Formula; System; Functional; Remark; Result
amorphous InGaZnO₄ with a low mass density of 4.75 g cm⁻³; "Ga atom (neighbours O at 1.79, 1.85, 1.86 and 1.94 Å; nearest metal Zn at 2.76 Å; 1.73 Å from the defect) at an O vacancy (charge +2; the missing O was bonded to 2 In and 1 Ga; nearest metals Ga at 1.7 Å, In at 2.5 Å, In at 2.7 Å, Zn at 3.1 Å and In at 3.4 Å)"; r²SCAN; "such values missed their lab check; a learned potential made the glass"; "NQCC C_Q for Ga-71 24.6 MHz; asymmetry ηQ of the quadrupole coupling tensor 0.46"
amorphous-phase Ga₂O₃; Ga atom (bonded to 4 O at 1.83 to 1.87 Å) (the 2nd highest in coupling of 3 such), defect-free, quenched sample 1; LAK on r²SCAN geometries; "such values missed their lab check; a learned potential made the glass"; NQCC C_Q for Ga-71 -13.7 MHz
amorphous Ga-Zn oxide (Ga:Zn = 5:1); Ga atom (bonded to 5 O at 1.89 to 2.13 Å), defect-free, quenched sample 1; r²SCAN; "such values missed their lab check; a learned potential made the glass"; "NQCC C_Q for Ga-71 -17.7 MHz; asymmetry ηQ of the quadrupole coupling tensor 0.21"
amorphous In-Ga-Zn-O (In:Ga:Zn = 2:2:1); "Ga atom (neighbours O at 1.80, 1.90, 1.90, 1.97 and 2.00 Å; nearest metal Ga at 2.87 Å; 2.33 Å from the defect) at interstitial H (charge +1; as a hydroxyl; nearest metals Ga at 2.3 Å, Ga at 2.5 Å, Ga at 2.5 Å, In at 2.6 Å and Zn at 3.0 Å)"; r²SCAN; "such values missed their lab check; a learned potential made the glass"; "NQCC C_Q for Ga-71 17.8 MHz; asymmetry ηQ of the quadrupole coupling tensor 0.67"
amorphous In-Ga-O with In:Ga = 1:5; "Ga atom (bonded to 4 O; 2.83 Å from the defect) at an O vacancy holding two H (charge 0; as two H on metals; the missing O was bonded to 1 In and 3 Ga; nearest metals Ga at 2.1 Å, Ga at 2.1 Å, In at 2.3 Å, Ga at 2.8 Å and In at 3.5 Å)"; r²SCAN; "such values missed their lab check; a learned potential made the glass"; "NQCC C_Q for Ga-71 15.4 MHz; asymmetry ηQ of the quadrupole coupling tensor 0.73"
amorphous In-Ga-Zn-O (In:Ga:Zn = 1:3:2); "Ga atom (bonded to 4 O; 3.67 Å from the defect) at an O vacancy (charge +2; the missing O was bonded to 3 Ga; nearest metals Ga at 2.3 Å, Ga at 2.6 Å, Ga at 2.8 Å, Ga at 2.8 Å and Zn at 2.9 Å)"; r²SCAN; "such values missed their lab check; a learned potential made the glass; the sign means little, as η is near 1"; "NQCC C_Q for Ga-71 17.6 MHz; asymmetry ηQ of the quadrupole coupling tensor 0.98"
amorphous In-Ga-Zn-O (In:Ga:Zn = 2:1:1); "Ga atom (bonded to 4 O and 1 H; to 4 O without the defect; 1.83 Å from the defect) at interstitial H (charge -1; as H on metal; nearest metals Zn at 1.6 Å, Ga at 1.8 Å, In at 3.0 Å, In at 3.2 Å and Zn at 3.3 Å)"; HSE06 on r²SCAN geometries; "such values missed their lab check; a learned potential made the glass; usually not the lowest form at this charge"; NQCC C_Q for Ga-71 25.2 MHz
amorphous In-Ga-Zn-O (In:Ga:Zn = 4:2:3); "Ga atom (bonded to 4 O; 3.59 Å from the defect) at interstitial H (charge +1; as a hydroxyl; nearest metals Zn at 2.4 Å, In at 2.4 Å, In at 2.7 Å, In at 2.8 Å and In at 3.0 Å)"; HSE06 on r²SCAN geometries; "such values missed their lab check; a learned potential made the glass"; NQCC C_Q for Ga-71 -9.9 MHz
amorphous In-Ga oxide (In:Ga = 1:1); "Ga atom (bonded to 4 O; 3.15 Å from the defect) at an O vacancy holding one H (charge +1; as H on metal; the missing O was bonded to 3 In; nearest metals In at 2.0 Å, In at 2.1 Å, In at 2.5 Å, Ga at 3.2 Å and In at 3.5 Å)"; r²SCAN; "such values missed their lab check; a learned potential made the glass"; "NQCC C_Q for Ga-71 17.9 MHz; asymmetry ηQ of the quadrupole coupling tensor 0.38"
amorphous In-Ga-Zn-O (In:Ga:Zn = 3:1:2); "Ga atom (neighbours O at 1.83, 1.84, 1.84 and 1.91 Å; nearest metal Zn at 3.03 Å; 2.52 Å from the defect) at interstitial H (charge +1; as a hydroxyl; nearest metals Zn at 2.2 Å, Ga at 2.5 Å, Ga at 2.8 Å, Zn at 2.8 Å and In at 3.0 Å)"; HSE06 on r²SCAN geometries; "such values missed their lab check; a learned potential made the glass"; "NQCC C_Q for Ga-71 -15.4 MHz; asymmetry ηQ of the quadrupole coupling tensor 0.79"
amorphous In-Ga-Zn-O (In:Ga:Zn = 3:1:1); "Ga atom (bonded to 5 O; 3.88 Å from the defect) at an O vacancy (charge 0; the missing O was bonded to 2 In and 1 Zn; nearest metals In at 2.0 Å, Zn at 2.1 Å, In at 2.6 Å, In at 2.7 Å and Ga at 3.4 Å)"; r²SCAN; "such values missed their lab check; a learned potential made the glass; it may ionize in a larger cell"; "NQCC C_Q for Ga-71 14.7 MHz; asymmetry ηQ of the quadrupole coupling tensor 0.44"
amorphous In-Ga-Zn-O (In:Ga:Zn = 1:1:2); "Ga atom (bonded to 4 O; 3.16 Å from the defect) at an O vacancy (charge +2; the missing O was bonded to 2 Ga and 1 Zn; nearest metals Ga at 2.1 Å, Zn at 2.4 Å, Zn at 3.1 Å, Ga at 3.2 Å and Zn at 3.5 Å)"; r²SCAN; "such values missed their lab check; a learned potential made the glass; the sign means little, as η is near 1"; "NQCC C_Q for Ga-71 19.6 MHz; asymmetry ηQ of the quadrupole coupling tensor 0.91"